[r2SCAN] potassium chromium sulfide KCrS₂ (R3̄m), -1.2% (0001) biaxial strain: out-of-plane strain normal to (0001) = 0.746 %
[PBE+D3(BJ)] kochkarite (PbBi4Te7) (P-3m1), -1.5% biaxial strain in the (0001) plane: out-of-plane strain normal to (0001) = 1.601 %
[PBEsol] Sn3Ge6Si (R3m), -0.5% biaxial strain in the (0001) plane: out-of-plane strain normal to (0001) = 0.235 %
[PBEsol] Mo2IrCo (P3m1), -0.5% biaxial strain in the (0001) plane: out-of-plane strain normal to (0001) = 0.341 %
[r2SCAN] CdHgZn3S5 (R3m), -0.8% biaxial strain in the (0001) plane: out-of-plane strain normal to (0001) = 0.554 %
[PBEsol] Na5Cl4Br (R-3m), -0.75% biaxial strain in the (0001) plane: out-of-plane strain normal to (0001) = 0.678 %
[PBEsol] Cd₃HgS₂Se₂ (P3m1), +1% (0001) biaxial strain: out-of-plane strain normal to (0001) = -0.920 %
[r2SCAN] Lu (P6₃/mmc), +1% (0001) biaxial strain: out-of-plane strain normal to (0001) = -0.385 %